Calculated properties

[r²SCAN] O on C's site near the interface of nitrided SiO2 on the polar faces of 4H-SiC, depth 6.8 Å into 4H-SiC measured from interface 1, the (0001) Si face of 4H-SiC facing nitrided SiO2 (remark: one site in one model; shallow levels aren't counted): stable charge with the Fermi level at the VBM of 4H-SiC = 2 e, stable charge with the Fermi level at the CBM of 4H-SiC = 0.00 e